[HISS] interstitial H near the interface of ZrO2/SiO2 on Si(001), 1.4 Å into the amorphous ZrO2 from interface 3, the second interface of SiO2 with ZrO2, bonded to 1 O at charge +1, bonded to 2 Zr at charge -1, Fermi level at the VBM of Si, against H2 molecules (remark: one site in one model; not checked against measurements): formation energy for a defect charge of +1 = -0.60 eV
[PBE0-D3(BJ)/SMD//B3LYP-D4] wet-etch step in which HF2⁻, with NH4⁺ present, breaks the Si-Si bond of SiH2-Si on an edge of a ten-atom silicon cluster terminated by H (cluster model of the (100) Si face), in aqueous solution, reactants plus 3 explicit H2O, preformed etchant complex conc. 1 M, associative mechanism (remark: this method missed its lab check): Gibbs free energy of the reactant complex relative to the separated reactants at 25 °C = 22.2 kJ/mol, Gibbs free energy of the first transition state (Si-F bond formation and 2 H transfers) relative to the separated reactants at 25 °C = 74.7 kJ/mol, relative free energy ΔG of the adduct IM1 at 25 °C (separated reactants taken as zero) = 61.7 kJ/mol, second-intermediate free energy referenced to the free reactants (bond broken, entering group bonded to the centre, 25 °C) = 97.2 kJ/mol, Gibbs free energy change at 25 °C from the isolated reactants to the third transition state (transfer of hydrogen) = 110.5 kJ/mol, Gibbs free energy of the product complex relative to the separated reactants at 25 °C = -16.5 kJ/mol